Calculated properties

Calculations on an O atom (bonded to 2 In and 1 Ga at 1.84 to 2.19 Å) in a-InGaZnO4 at a low density of 5.24 g/cm³ (defect-free quenched configuration #8) with r2SCAN with semicore states (remark: such values missed their lab check; a learned potential made the glass) yield a quadrupole coupling C_Q of ¹⁷O of 4.49 MHz.
Calculations on an O atom (bonded to 3 In and 1 Ga; 2.97 Å from the defect) at interstitial H (charge -1; as H on metal; nearest metals Ga at 1.6 Å, Ga at 2.0 Å, Ga at 2.8 Å, In at 3.2 Å and In at 3.2 Å) in In-Ga-O in the amorphous phase (In:Ga at. ratio 1:1) with HSE06 on r2SCAN geometries (remark: such values missed their lab check; a learned potential made the glass; usually not the lowest form at this charge) yield a quadrupole coupling C_Q of ¹⁷O of 2.82 MHz.
Calculations on an O atom (bonded to 1 In and 3 Zn; 3.64 Å from the defect) at interstitial H (charge -1; as H on metal; nearest metals Zn at 1.7 Å, Zn at 1.7 Å, Zn at 1.8 Å, In at 2.9 Å and Zn at 3.3 Å) in amorphous In-Ga-Zn-O (In:Ga:Zn = 5:1:6) with LAK on r2SCAN geometries (remark: such values missed their lab check; a learned potential made the glass; usually not the lowest form at this charge; includes a lasting rearrangement of the glass) yield a quadrupole coupling C_Q of ¹⁷O of 2.26 MHz.
Calculations on an O atom (bonded to 3 Ga; 2.85 Å from the defect) at an O vacancy holding one H (charge -1; as H on metal; the missing O was bonded to 3 Ga; nearest metals Ga at 1.8 Å, Ga at 1.9 Å, Ga at 2.4 Å, Ga at 3.3 Å and Ga at 3.6 Å) in Ga2O3 in the amorphous phase with HSE06 on r2SCAN geometries (remark: such values missed their lab check; a learned potential made the glass; metals trap two of the electrons, and in HSE06 such forms are almost never as stable as charge +1) yield a quadrupole coupling C_Q of ¹⁷O of 5.13 MHz.
With LAK on r2SCAN geometries, we obtain for an O atom (bonded to 1 In, 2 Ga and 1 Zn; 3.55 Å from the defect) at interstitial H (charge -1; as H on metal; nearest metals In at 1.8 Å, In at 2.0 Å, Ga at 2.8 Å, Zn at 3.3 Å and Zn at 3.4 Å) in amorphous In-Ga-Zn-O (In:Ga:Zn = 4:2:3) (remark: such values missed their lab check; a learned potential made the glass; usually not the lowest form at this charge; includes a lasting rearrangement of the glass) a quadrupole coupling C_Q of ¹⁷O of 1.64 MHz.
With DFT (r2SCAN), we obtain for an O atom (neighbours Ga at 1.80 Å (which has 4 O), Zn at 1.96 Å (4 O), In at 2.16 Å (5 O); 2.72 Å from the defect) at interstitial H (charge -1; as H on metal; nearest metals Zn at 1.6 Å, Zn at 1.9 Å, Zn at 2.6 Å, Zn at 2.8 Å and Zn at 2.9 Å) in amorphous In-Ga-Zn-O (In:Ga:Zn = 1:1:4) (remark: such values missed their lab check; a learned potential made the glass; usually not the lowest form at this charge; includes a lasting rearrangement of the glass) a quadrupole coupling C_Q of ¹⁷O of 4.67 MHz and a field-gradient asymmetry η of 0.43.
Calculations on an O atom (bonded to 3 Ga; 3.93 Å from the defect) at an O vacancy (charge 0; the missing O was bonded to 3 Ga; nearest metals Ga at 1.5 Å, Ga at 1.6 Å, Ga at 2.2 Å, Ga at 3.4 Å and Ga at 3.7 Å) in Ga-Zn-O in the amorphous phase (Ga:Zn at. ratio 5:1) with LAK on r2SCAN geometries (remark: such values missed their lab check; a learned potential made the glass) yield a quadrupole coupling C_Q of ¹⁷O of 4.39 MHz.
Calculations on an O atom (bonded to 2 In and 1 Ga; 2.92 Å from the defect) at interstitial H (charge -1; as a hydroxyl; nearest metals Zn at 2.3 Å, Ga at 2.5 Å, In at 2.5 Å, Zn at 2.7 Å and Ga at 2.8 Å) in amorphous In-Ga-Zn-O (In:Ga:Zn = 4:1:1) with LAK on r2SCAN geometries (remark: such values missed their lab check; a learned potential made the glass; it may ionize in a larger cell; metals trap two of the electrons, and in HSE06 such forms are almost never as stable as charge +1) yield a quadrupole coupling C_Q of ¹⁷O of 4.32 MHz.
With LAK on r2SCAN geometries, we obtain for an O atom (bonded to 2 In, 1 Ga and 1 Zn; 3.13 Å from the defect) at an O vacancy holding two H (charge 0; as two H on metals; the missing O was bonded to 1 In, 1 Ga and 2 Zn; nearest metals In at 1.9 Å, Ga at 2.0 Å, Zn at 2.1 Å, Zn at 2.2 Å and Zn at 3.6 Å) in amorphous In-Ga-Zn oxide (In:Ga:Zn = 2:1:1) (remark: such values missed their lab check; a learned potential made the glass) a quadrupole coupling C_Q of ¹⁷O of -1.14 MHz.
With r2SCAN with semicore states, we obtain for an O atom (bonded to 1 In, 1 Ga and 1 Zn at 1.88 to 2.10 Å) in amorphous In-Ga-Zn-O (In:Ga:Zn = 1:3:2) (defect-free quenched configuration #2) (remark: such values missed their lab check; a learned potential made the glass) a quadrupole coupling C_Q of ¹⁷O of 5.21 MHz.
Calculations on an O atom (bonded to 3 In; 3.26 Å from the defect) at an O vacancy holding two H (charge +2; as one H on metal and a hydroxyl; the missing O was bonded to 4 In; nearest metals In at 2.1 Å, In at 2.5 Å, In at 2.8 Å, In at 2.9 Å and In at 3.5 Å) in In2O3 in the amorphous phase with HSE06 on r2SCAN geometries (remark: such values missed their lab check; a learned potential made the glass) yield a quadrupole coupling C_Q of ¹⁷O of 4.43 MHz.
With LAK on r2SCAN geometries, we obtain for an O atom (bonded to 1 In, 1 Ga and 1 Zn at 1.82 to 2.10 Å) in amorphous In-Ga-Zn-O (In:Ga:Zn = 2:3:1) (defect-free quenched configuration #1) (remark: such values missed their lab check; a learned potential made the glass) a quadrupole coupling C_Q of ¹⁷O of 3.61 MHz.
Calculations on an O atom (bonded to 3 In and 1 Zn; 2.76 Å from the defect) at an O vacancy (charge 0; the missing O was bonded to 2 In and 2 Zn; nearest metals In at 1.7 Å, Zn at 2.3 Å, In at 2.5 Å, Zn at 2.6 Å and Zn at 3.1 Å) in In-Zn-O in the amorphous phase (In:Zn at. ratio 1:3) with LAK on r2SCAN geometries (remark: such values missed their lab check; a learned potential made the glass; it may ionize in a larger cell; includes a lasting rearrangement of the glass) yield a quadrupole coupling C_Q of ¹⁷O of 2.07 MHz.
With LAK on r2SCAN geometries, we obtain for an O atom (bonded to 2 In and 1 Zn; to 3 In and 1 Zn without the defect; 3.03 Å from the defect) at an O vacancy holding one H (charge -1; as H on metal; the missing O was bonded to 2 In and 1 Zn; nearest metals In at 1.6 Å, In at 1.8 Å, Zn at 2.3 Å, In at 3.2 Å and In at 3.3 Å) in amorphous In-Zn oxide (In:Zn = 1:1) (remark: such values missed their lab check; a learned potential made the glass; the structure isn't a minimum in HSE06; it may ionize in a larger cell; metals trap two of the electrons, and in HSE06 such forms are almost never as stable as charge +1) a quadrupole coupling C_Q of ¹⁷O of 3.02 MHz.
With LAK on r2SCAN geometries, we obtain for an O atom (bonded to 1 Ga and 3 Zn; 3.21 Å from the defect) at an O vacancy holding two H (charge +2; as one H on metal and a hydroxyl; the missing O was bonded to 3 In and 1 Zn; nearest metals Zn at 1.9 Å, In at 2.0 Å, In at 2.3 Å, In at 2.9 Å and Zn at 3.7 Å) in amorphous In-Ga-Zn-O (In:Ga:Zn = 1:1:2) (remark: such values missed their lab check; a learned potential made the glass; the sign means little, as η is near 1) a quadrupole coupling C_Q of ¹⁷O of -2.18 MHz.
Calculations on an O atom (bonded to 3 In and 1 Ga; 3.86 Å from the defect) at interstitial H (charge +1; as a hydroxyl; nearest metals In at 2.6 Å, Zn at 2.7 Å, In at 2.7 Å, Ga at 2.7 Å and In at 2.8 Å) in amorphous In-Ga-Zn-O (In:Ga:Zn = 3:1:1) with DFT (r2SCAN) (remark: such values missed their lab check; a learned potential made the glass) yield a quadrupole coupling C_Q of ¹⁷O of 3.15 MHz and a field-gradient asymmetry η of 0.50.